DFT results

monoclinic HfO2 (P21/c), Sc on Hf's site next to W on Hf's site, charge -1, spin 1, about C1 symmetry, nucleus: W with 7 O at 1.99 to 2.21 Å, part of the defect and with the most spin by PBEsol on HSE06 geometries (remark: transition-metal guests' couplings missed their lab check; much of the isotropic part may be the PAW potential's error; the PAW potential made test molecules' isotropic parts too large; the orbital term is left out, and may be large; the isotropic part lacks core polarization) → ¹⁸³W isotropic hyperfine coupling constant -108 MHz
(Be, Ti) co-doped layered hexagonal AlN with 25% Be and 25% Ti on the cation sites, layers held flat, zero pressure, one Al$_{24}$Be$_{12}$Ti$_{12}$N$_{48}$ SQS by PBEsol (remark: not checked against measurements) → lattice parameter a 3.252 angstrom, lattice constant c 4.212 angstrom
a-Hf$_2$Si$_2$O$_5$N$_2$, reaction Si-N + HCl → Si-Cl + H-N of one molecule with one Si-N bond, transition state, 1.72 Å bond chosen as representative, attacked site SiO_2N_2, leaving N bound to 3 Si at 109° and 128° to the reacting bond by r²SCAN+rVV10 (remark: a learned potential made the glass; other bonds change too; the attacked bond doesn't fully break) → QTAIM charge of the attacked Si center 3.15 e, q$_{Bader}$(leaving N) -2.19 e, Bader effective charge of the Cl atom originating from the molecule -0.52 e, Bader charge on the transferred H atom 0.38 e
titanium nitride (TiN) (Fm$\bar{3}$m), ordered alloy with carbon at a site fraction x = 1/8 on the nitrogen sublattice, neutral Ti8N7C cell of symmetry Fm-3m, in tension along [100], other stresses relaxed by r²SCAN → volumetric strain at a tensile strain of 15% 10.0 %, volumetric strain at a tensile strain of 17.5% 11.6 %, volumetric strain at a tensile strain of 20% 13.3 %
gas-phase formation of Nb(CH$_3$O)$_3$Cl$_2$ and HCl from Nb(CH$_3$O)$_2$Cl$_3$ and CH$_3$OH by protonolysis by transition-state theory with Eckart tunneling on ωB97M-V//ωB97X-D3(BJ) (remark: this method missed its lab check on rates) → high-pressure-limit log₁₀(reaction efficiency per collision) at 100 °C -4.8, high-pressure-limit log₁₀(reaction efficiency per collision) at 200 °C -4.9, high-pressure-limit log₁₀(reaction efficiency per collision) at 300 °C -5.0, high-pressure-limit log₁₀(reaction efficiency per collision) at 400 °C -5.0
interfacial Sn at coincident Mo(110)/Ru(0001), one solute atom per 1.05 nm², with Ru strained 3% and 0.9% to fit a 15:16 surface-cell match at 24.7° rotation by RPBE (remark: the same calculation in r2SCAN missed its lab check; an idealized interface, with no sites tried inside the Ru) → ΔW$_{sep}$ per solute atom (Rice-Wang), solute on the Ru fracture surface, negative for embrittlement -1.46 eV
dangling bond on a C atom bonded to three C, near the interface of SiO$_2$ on diamond(111), 0.7 Å into the diamond from interface 1, total charge 0, reaction: C• + H2 → C-H + H by HSE06 + transition-state theory with a kT/h prefactor (remark: one path at one site in one model; not checked against measurements) → log10 k$_f$ (k$_f$ in s⁻¹, ZPE-corrected) at 125 °C 6.7, log10 k$_f$ (k$_f$ in s⁻¹, ZPE-corrected) at 400 °C 9.5, decadic logarithm of the ZPVE-corrected rate constant of the reverse reaction in s⁻¹ at 125 °C 6.6, decadic logarithm of the ZPVE-corrected rate constant of the reverse reaction in s⁻¹ at 400 °C 9.4
t-phase Hf$_{0.75}$Zr$_{0.25}$O$_2$ (space group P42/nmc) with 3.12 cation% Ti, zero pressure, one Hf$_{23}$Zr$_8$TiO$_{64}$ SQS by r²SCAN+rVV10 (remark: this method missed its lab check; functionals disagree widely) → mean static k value at fixed strain 68.2, lowest principal static dielectric constant at constant strain 17.7, intermediate principal clamped static permittivity ε^S 93.0, ε$_{max}$^S (static, largest principal value) 94.1
corundum (Al$_2$O$_3$), ($\mathrm{Mg_{Al}}$–$\mathrm{Zr_{Al}}$) defect complex, charge -1, spin 1/2, about C1 symmetry, nucleus: Al with 6 O at 1.84 to 2.01 Å, 3.52 Å from the atom with the most spin by DD-PBE0 on HSE06 geometries → aluminum-27 nuclear quadrupole coupling eQV_zz/h -5.95 MHz, net unpaired spin inside the atomic Voronoi polyhedron 0.004 electrons
pristine (110) face of NiAl, ordered monolayer of the amine C10H6F17N (R-NH2 → RNH2*, R = 1H,1H,2H,2H-perfluorodecyl), 2-molecule cell, 3.46 molecules/nm² by rev-vdW-DF2 (remark: not checked against measurements) → reaction energy per molecule relative to the uncoated surface and gas-phase molecules (negative = favorable) -1.51 eV, monolayer formation energy per unit area from the uncoated surface and the gas (negative if favourable) -5.2 eV/nm², bare-surface work function Φ$_0$ 4.92 eV
molybdenum silicide (MoSi$_2$) (I4/mmm), vacancy-assisted cobalt migration, replacing molybdenum, with a molybdenum-site vacancy as its partner by optB86b-vdW on r²SCAN geometries (remark: not checked against measurements; an upper bound; a lower path may be missing; activation energies built on it missed their lab check) → migration barrier within the (001) plane 5.73 eV, upper bound on the barrier to 3D long-range migration, E$_m$ 6.05 eV, highest saddle-point energy for solute jumps, relative to the most stable solute–vacancy pair 3.24 eV
wurtzite GaN, ($\mathrm{Li_{Ga}}$–$\mathrm{O_{N}}$) defect complex, in the q = -1 charge state by r²SCAN → Ga Bader charge (mean of 2 atoms, 2.4 Å from defect centre) 1.66 e, Bader charge of one Ga atom 2.5 Å from the defect center 1.66 e, N Bader charge (mean of 2 atoms, 2.5 Å from defect centre) -1.65 e, Bader charge of one N atom 2.6 Å from the defect center -1.65 e, Bader charge of one Ga atom 3.3 Å from the defect center 1.61 e, N Bader charge (mean of 2 atoms, 3.7 Å from defect centre) -1.62 e
amorphous In-Ga oxide (In:Ga = 1:5), O atom (bonded to 3 Ga at 1.85 to 1.94 Å) (the lower in coupling of 2 such), defect-free, quenched sample 5 by LAK on r²SCAN geometries (remark: such values missed their lab check; a learned potential made the glass) → ¹⁷O quadrupole coupling C_Q (eQV_zz/h) 4.53 MHz
monoclinic ZrO2 (P21/c), Cl on O's site next to Hf on Zr's site, charge 0, spin 1/2, on the O site with 3 Zr at a mean 2.09 Å, about C1 symmetry, nucleus: Cl with 1 Hf at 2.42 Å, 2 Zr at 2.44 to 2.59 Å and 3 O at 2.65 to 2.70 Å, part of the defect, 2.44 Å from the atom with the most spin by r²SCAN on HSE06 geometries (remark: the sign means little, as η is near 1) → ³⁵Cl quadrupole coupling constant 9.68 MHz
H$_3$PO$_4$-aided aqueous reaction of water with the SiCN model cluster SiF$_3$-NHSi(CH$_3$)$_3$ that breaks the Si–N bond, explicit solvation by 3 further H2O, 1 mol dm⁻³ etchant, by an associative mechanism by ωB97M-V/SMD//B3LYP-D4 (remark: this method missed its lab check; ωB97M-V's Si-N barriers are far below those from measured etch rates) → gas-phase electronic component of the free-energy barrier at 25 °C 122.2 kJ mol⁻¹, contribution of implicit solvation to the free energy of activation at 25 °C -43.2 kJ mol⁻¹, zero-point component ΔE$_{ZPE}$ of the Gibbs activation energy at 25 °C -14.6 kJ mol⁻¹, thermal enthalpy contribution to ΔG‡ at 25 °C 1.2 kJ mol⁻¹, ΔG‡ − ΔH‡ at 25 °C (entropic term, −TΔS‡) -5.3 kJ mol⁻¹
Cu (Fm-3m), ordered alloy with Ta on 1 of 16 Cu sites, neutral Cu15Ta cell of symmetry Im-3m, in tension along [110], other stresses relaxed by RPBE → true stress at 1% tensile strain 1.02 GPa, true stress at 2.5% tensile strain 2.22 GPa, true stress at 5% tensile strain 3.35 GPa, true stress at 6.2% tensile strain 3.61 GPa, true stress at 6.8% tensile strain 3.60 GPa, true stress at 7.5% tensile strain 3.60 GPa
breakdown of HCOOH* into HCO* and OH* on an Rh(211) surface carrying a preadsorbed Cl layer of 5.6 atoms per nm², slab area 1.07 × 10⁻¹⁴ cm² per cell by RPBE//rev-vdW-DF2 (remark: not checked against measurements) → reaction energy relative to isolated adsorbed species, without coadsorbate interactions 0.58 eV
H abstraction from HCOOH* forming HCOO* and H* on Mo(110) functionalized with 2.3 acac per nm², 1.75 nm² cell, acac: acetylacetonate by r²SCAN+rVV10//rev-vdW-DF2 (remark: the same calculation in rev-vdW-DF2 missed its lab check on clean surfaces' barriers; the layer has a lower arrangement that the search missed; any barrier to entering the layer is left out) → E$_{TS}$ relative to the gas-phase reactant -1.26 eV
HBr/anatase-TiO$_2$(001) (coverage 5.5 nm⁻², clean starting surface), reaction HBr(g) → HBr(surface, split or whole), periodic surface cell, 1.28 nm² in area by rev-vdW-DF2//r²SCAN+rVV10 (remark: not checked against measurements; a rebuilt layer, which a real surface needn't reach; the starting surface has a lower form) → mean reaction energy between zero coverage and this coverage -1.33 eV, mean energy change of the reaction on going from 3.1 nm⁻² to this coverage -0.82 eV
InGaZnO4, recoiling O atom, layered, Ga/Zn-ordered structure, axes b < a < c, bonded to 3 In and 1 Zn, 182-atom cell at 0 K, kicked along [0.54 -0.85 1], 38° from pointing at a bonded neighbour, on a line that passes 0.7 Å from the O atom 4.7 Å ahead, one trajectory after a recoil of 18.8 eV by r²SCAN molecular dynamics (remark: may be off, as a trajectory didn't conserve energy well) → PE at 28.63 fs, referenced to the perfect lattice 11.28 eV, PE at 41.47 fs, referenced to the perfect lattice 13.68 eV, PE at 63.05 fs, referenced to the perfect lattice 13.07 eV, PE at 94.76 fs, referenced to the perfect lattice 12.90 eV, PE at 138.74 fs, referenced to the perfect lattice 12.87 eV, PE at 209.11 fs, referenced to the perfect lattice 11.30 eV
clean W(110) surface, C atom (bonded to H and 2 C, and to 2 W of the surface) of intact adsorbed Mo(C6H6)2, adsorbed at a surface density of 0.88 × 10¹⁴ per cm² by RPBE ΔSCF on r²SCAN+rVV10 geometries (remark: its lab check passed, but had no case like this; partly dissociated, with a bond stretched by over 18%) → binding energy of the C 1s photoemission line (zero at the Fermi level, calibrated using one measured line) 284.46 eV
initially bare Ge(100), with buckled dimers (p(2×2)), after adsorbing 12.5 I per nm², 1.28 nm² cell by r²SCAN+rVV10 (remark: a lower structure may exist; a rebuilt layer, which a real surface needn't reach; from a provisional projection) → mean ICOHP of the intact Ge–Ge back bonds before modification, for surface Ge bonded to 1 I of the added atoms -4.72 eV, ⟨ICOHP⟩ of intact Ge–Ge backbonds, after modification, surface Ge with 1 added I -4.92 eV
non-crystalline In–Ga–Zn oxide with [In]:[Ga]:[Zn] = 1:3:2, Zn atom (bonded to 4 O and 1 H; to 4 O without the defect; 1.67 Å from the defect) at an O vacancy holding one H (charge +1; as H on metal; the missing O was bonded to 2 Ga and 2 Zn; nearest metals Zn at 1.7 Å, Ga at 1.9 Å, Ga at 2.3 Å, Zn at 2.4 Å and Ga at 3.4 Å) by r²SCAN (remark: such values missed their lab check; a learned potential made the glass) → QCC C_Q for Zn-67 -15.2 MHz, quadrupole asymmetry parameter η 0.70
Ti on Ga's site near the interface of amorphous HfO2 on amorphous InGa3Zn2O8, 0.5 Å into the amorphous InGa3Zn2O8 from interface 2, at a site bonded to 4 O by HSE06 (remark: one site in one model; one charge is only metastable; the glass itself may hold the carrier; includes a wider rearrangement of the stack; not converged with the cell's size) → (+1/0) charge transition level above the VBM of amorphous InGa$_3$Zn$_2$O$_8$ 3.71 eV, depth of the (+1/0) defect level below the conduction band edge of amorphous InGa$_3$Zn$_2$O$_8$ -0.85 eV, (+1/0) charge transition level above the VBM of amorphous HfO$_2$ 3.63 eV, depth of the (+1/0) defect level below the conduction band edge of amorphous HfO$_2$ 1.93 eV